First-principles data

Task: estimate the r2SCAN+rVV10 result for an unsaturated bond on a Ga atom bonded to three N atoms, close to the interface of SiO2 on the polar faces of GaN (0.7 Å into the GaN from interface 1, the Ga face, (0001), of GaN against SiO2, total charge 0, reaction: among the atoms of Ga-H + HF, a step that breaks Ga-O and F-H and forms Ga-F and H-H) (remark: one path at one site in one model; the H2 is bound to the site; an end point may not be fully relaxed; the path dips below its end; not checked against measurements).
Answer: energy of the final configuration relative to an isolated uncharged passivated centre and one HF molecule in vacuum -1.04 eV

Task: estimate the r²SCAN result for an As dangling bond (backed by one As, one Ga and one In) near the interface of Al2O3 on As-terminated In0.5Ga0.5As(001) (1.4 Å into the In0.5Ga0.5As from interface 2, the lower As-terminated (001) face of In0.5Ga0.5As against Al2O3, total charge 0, reaction: among the atoms of As-H + HF, a step that breaks As-H, As-H and Al-F and forms As-F and H-H) (remark: one path at one site in one model; the end is hardly a minimum; not checked against measurements).
Answer: energy of the final configuration relative to an isolated uncharged passivated centre and one HF molecule in vacuum 0.45 eV